Calculated properties

HLE17 predicts that GeMg₂O₆Zr (R3) has a theoretical electronic band gap of 4.43 eV. r2SCAN+D3(BJ) predicts that F₂O₃Te₂ (P1̄) (+1.2% uniaxial strain along [100]) has a theoretical electronic band gap of 3.84 eV. OFR2 predicts that GeLaSbZn₂ (P4/nmm) has a theoretical electronic band gap of 0.00 eV. HSE gives Br₄PbTl₂ (C2/m) (-1.2% uniaxial strain along [100]) a theoretical electronic band gap of 2.97 eV. rMS-RPBEl predicts that V6IrCo (I4/mmm) has a theoretical electronic band gap of 0.00 eV. r²SCAN gives ordered Sc₄Al₀.₅In₀.₅BiN₂ (Imm2) a theoretical electronic band gap of 0.00 eV. r²SCAN gives Al₄Co₈Nb₃W (Pm3̄m) a theoretical electronic band gap of 0.00 eV. DFT-LDA predicts that Ag₂Co₄TiW (P4̄m2) has a theoretical electronic band gap of 0.00 eV.